Calculated properties

the gas-phase reaction TaHCl4 → TaCl3 + HCl
functional: PBE0-D3(BJ)
transition-state imaginary wavenumber (magnitude): 139 cm^-1
TS Ta-H bond distance (cleaving bond): 2.147 Å
TS Ta-Cl bond distance (cleaving bond): 3.224 Å
d(Cl-H) of the forming bond in the transition state: 1.391 Å

gas-phase reaction V(NHMe)4 → VH(NHMe)3 + HN=CH2
functional: PBE0-D3(BJ)
transition-state imaginary wavenumber (magnitude): 255 cm^-1
TS C-H bond distance (cleaving bond): 2.346 Å
TS V-N bond distance (cleaving bond): 2.347 Å
d(V-H) of the forming bond in the transition state: 1.687 Å

gas-phase reaction Ru(EtCp)Et(CO)2 → Ru(EtCp)H(CO)2 + C2H4
functional: PBE0-D3(BJ)
transition-state imaginary wavenumber (magnitude): 487 cm^-1
TS C-H bond distance (cleaving bond): 1.737 Å
TS Ru-C bond distance (cleaving bond): 2.156 Å
d(Ru-H) of the forming bond in the transition state: 1.636 Å

gas-phase reaction SiMe3(NC4H8) + H2O → SiMe2(NC4H8)(OH) + CH4, NC4H8: pyrrolidino
functional: PBE0-D3(BJ)
transition-state imaginary wavenumber (magnitude): 1197 cm^-1
TS O-H bond distance (cleaving bond): 1.246 Å
TS Si-C bond distance (cleaving bond): 2.264 Å
d(C-H) of the forming bond in the transition state: 1.340 Å
d(Si-O) of the forming bond in the transition state: 2.001 Å